Computed values

With DD-PBE0 + transition-state theory with r2SCAN prefactors, we obtain for an O vacancy in amorphous In-Sn oxide (In:Sn = 5:1) (mean over sites) (remark: a learned potential made the glass; not checked against measurements; only 5 of 24 sites gave a value; in r2SCAN it would probably ionise first at most sites; a larger cell would probably lower r2SCAN's barrier at most sites) a log10 vacancy hopping rate [s⁻¹], lowest-Ea jump, charge 0, 100 °C of -17.8, a log10 vacancy hopping rate [s⁻¹], lowest-Ea jump, charge 0, 250 °C of -8.8 and a log10 vacancy hopping rate [s⁻¹], lowest-Ea jump, charge 0, 400 °C of -3.8. Calculations on interstitial Cl in amorphous In-Ga-Zn oxide (In:Ga:Zn = 2:3:1) (mean over sites) with r2SCAN + transition-state theory (remark: a learned potential made the glass; not checked against measurements; a lower hop is often missed; one hop doesn't show how mobile it is) yield a log₁₀(k/s⁻¹) for the lowest-barrier Cl hop to another site, q = -1, 100 °C of -2.7, a log₁₀(k/s⁻¹) for the lowest-barrier Cl hop to another site, q = -1, 250 °C of 1.8 and a log₁₀(k/s⁻¹) for the lowest-barrier Cl hop to another site, q = -1, 400 °C of 4.2. Calculations on interstitial O in amorphous In-Zn oxide (In:Zn = 5:1) (mean over sites) with HSE06 (relaxed in HSE06) + transition-state theory with r2SCAN prefactors (remark: a learned potential made the glass; not checked against measurements; it may sooner change its charge at most sites; a lower hop is often missed) yield a log10 Γ for the lowest-barrier hop of the extra oxide ion, Γ in s⁻¹, q = -2, 100 °C of 1.4, a log10 Γ for the lowest-barrier hop of the extra oxide ion, Γ in s⁻¹, q = -2, 250 °C of 4.8 and a log10 Γ for the lowest-barrier hop of the extra oxide ion, Γ in s⁻¹, q = -2, 400 °C of 6.6. With HSE06 (relaxed in HSE06) + transition-state theory with r2SCAN prefactors, we obtain for an O vacancy holding one H in amorphous In-Nb oxide (In:Nb = 5:1) (mean over sites) (remark: a learned potential made the glass; not checked against measurements) a log10 rate constant (s⁻¹) at 100 °C for M–H → M′–H transfer over the lowest barrier, q = +1 of -7.1, a log10 rate constant (s⁻¹) at 250 °C for M–H → M′–H transfer over the lowest barrier, q = +1 of -1.4 and a log10 rate constant (s⁻¹) at 400 °C for M–H → M′–H transfer over the lowest barrier, q = +1 of 1.8. With HSE06 + transition-state theory with r2SCAN prefactors, we obtain for interstitial H in amorphous In-Al oxide (In:Al = 2:1) (mean over sites) (remark: a learned potential made the glass; not checked against measurements; in r2SCAN it would probably ionise first at some sites) a log10 rate constant (s⁻¹) at 100 °C for M–H → M′–H transfer over the lowest barrier, q = -1 of 2.1, a log10 rate constant (s⁻¹) at 250 °C for M–H → M′–H transfer over the lowest barrier, q = -1 of 5.2 and a log10 rate constant (s⁻¹) at 400 °C for M–H → M′–H transfer over the lowest barrier, q = -1 of 7.0. With HSE06 (relaxed in HSE06) + transition-state theory with r2SCAN prefactors, we obtain for interstitial H in amorphous In-Si-Zn oxide (In:Si:Zn = 3:1:2) (mean over sites) (remark: a learned potential made the glass; not checked against measurements) a log10(rate/s⁻¹) at T = 100 °C, Grotthuss-type proton hop from O to O with the lowest barrier, charge +1 of 5.0, a log10(rate/s⁻¹) at T = 250 °C, Grotthuss-type proton hop from O to O with the lowest barrier, charge +1 of 7.3 and a log10(rate/s⁻¹) at T = 400 °C, Grotthuss-type proton hop from O to O with the lowest barrier, charge +1 of 8.7. Calculations on low-density amorphous InGaZnO4 (mass density 5.53 g/cm³) containing an H_i defect (mean over sites) with DD-PBE0 + transition-state theory with r2SCAN prefactors (remark: a learned potential made the glass; not checked against measurements; leaves out hops that are too fast for the theory, which lowers the mean) yield a log10(rate/s⁻¹) at T = 400 °C, Grotthuss-type proton hop from O to O with the lowest barrier, charge +1 of 7.8. With DD-PBE0 + transition-state theory with r2SCAN prefactors, we obtain for a-In-Ga-Zn-O (In:Ga:Zn = 1:3:6) containing an O_i defect (mean over sites) (remark: a learned potential made the glass; not checked against measurements; it may sooner change its charge at most sites; a lower hop is often missed) a log10 of the lowest-barrier hop rate per second, charge 0, O-O bond passing to another pair of O, at 100 °C of -7.6, a log10 of the lowest-barrier hop rate per second, charge 0, O-O bond passing to another pair of O, at 250 °C of -1.7 and a log10 of the lowest-barrier hop rate per second, charge 0, O-O bond passing to another pair of O, at 400 °C of 1.5.